Formula  Symmetry  Theory  Mean atomic volume [Å3/atom]
TiW₅  No. 164  DFT-HSE06  15.7